DFT results

When a Zn atom (bonded to 4 O; 2.72 Å from the defect) at an O vacancy holding one H (charge -1; as H on metal; the missing O was bonded to 1 In, 1 Ga and 2 Zn; nearest metals Ga at 1.2 Å, Ga at 1.7 Å, Ga at 2.8 Å, Zn at 3.0 Å and In at 3.3 Å) in amorphous InGaZnO4 (cooled at 3 K/ps) is calculated with DFT-r2SCAN (remark: such values missed their lab check; a learned potential made the glass; it may ionize in a larger cell; metals trap two of the electrons, and in HSE06 such forms are almost never as stable as charge +1; the sign means little, as η is near 1), the electric quadrupole interaction constant C_Q(⁶⁷Zn) is 19.5 MHz and the η_Q is 0.94. When a Zn atom (bonded to 4 O; 2.55 Å from the defect) at an O vacancy holding one H (charge +1; as H on metal; the missing O was bonded to 4 Zn; nearest metals Zn at 2.1 Å, Zn at 2.3 Å, Zn at 2.4 Å, Zn at 2.6 Å and Zn at 3.3 Å) in amorphous multicomponent oxide with In, Ga and Zn cations in a mole ratio of 1:1:4 is calculated with DFT-r2SCAN (remark: such values missed their lab check; a learned potential made the glass; includes a lasting rearrangement of the glass), the electric quadrupole interaction constant C_Q(⁶⁷Zn) is 19.7 MHz and the η_Q is 0.14. When a Zn atom (bonded to 4 O at 1.93 to 2.01 Å) in a-In-Zn-O (cation ratio In:Zn = 1:5) (defect-free, melt-quenched sample 2) is calculated with r²SCAN with semicore states (remark: such values missed their lab check; a learned potential made the glass; the sign means little, as η is near 1), the electric quadrupole interaction constant C_Q(⁶⁷Zn) is -15.7 MHz. We ran DFT-r2SCAN on a Zn atom (bonded to 4 O; 3.46 Å from the defect) at an O vacancy holding one H (charge +1; as H on metal; the missing O was bonded to 1 In and 3 Zn; nearest metals Zn at 2.0 Å, Zn at 2.0 Å, In at 2.4 Å, Zn at 2.4 Å and Zn at 3.2 Å) in a-In-Zn-O (cation ratio In:Zn = 1:3) (remark: such values missed their lab check; a learned potential made the glass) and found that its electric quadrupole interaction constant C_Q(⁶⁷Zn) is 41.1 MHz and its η_Q is 0.40. We ran LAK on r²SCAN geometries on a Zn atom (neighbours O at 1.90, 2.03 and 2.03 Å; H at 1.68 Å; nearest metal In at 2.84 Å; 1.68 Å from the defect) at interstitial H (charge -1; as H on metal; nearest metals Zn at 1.7 Å, In at 2.0 Å, Zn at 2.5 Å, Ga at 3.1 Å and Zn at 3.1 Å) in amorphous multicomponent oxide with In, Ga and Zn cations in a mole ratio of 1:1:2 (remark: such values missed their lab check; a learned potential made the glass; usually not the lowest form at this charge) and found that its electric quadrupole interaction constant C_Q(⁶⁷Zn) is -20.0 MHz and its η_Q is 0.28.